| Crystal | Symmetry | System | Method | Result |
|---|---|---|---|---|
| LuAlTa2O8 | Imm2 | on the lattice of ScAlTa2O8 | hybrid DFT (HSE06) | mean distance to the closest neighbouring atom 1.942 Å; Lu-site bond length averaged over the 6 nearest neighbours 2.134 Å |
| ZrNbAl4 | P6/mmm | - | vdW-DF-cx | near-Fermi-level density of states (DOS, window half-width ≈ 0.4 eV) 0.739 states/eV per atom; maximum zone-centre vibrational frequency of the computational cell 396.4 cm-1 |